beta-Ga2O3 (C2/m), Fe on Ga's site, charge -1, spin 2, on the Ga site with 6 O at a mean 2.00 Å, about Cs symmetry, nucleus: Ga with 4 O at 1.80 to 1.88 Å, 3.28 Å from the atom with the most spin, mean of 2 alike; PBEsol on HSE06 geometries (remark: rough, as it's sensitive to the k-mesh; the isotropic part lacks core polarization); Fermi contact term for ⁶⁹Ga 8.54 MHz; axial hyperfine coupling constant b of ⁶⁹Ga (with A∥ = a + 2b) 0.53 MHz
wurtzite GaN, Fe_Ga-Sc_Ga complex, charge 0, spin 5/2, about C1 symmetry, nucleus: Ga with 4 N at 1.93 to 1.96 Å, 3.24 Å from the atom with the most spin; r2SCAN on HSE06 geometries (remark: the isotropic part lacks core polarization; in a test radical the isotropic part was over 25% off the all-electron value); Fermi contact term for ⁶⁹Ga 8.84 MHz; axial hyperfine coupling constant b of ⁶⁹Ga (with A∥ = a + 2b) 1.05 MHz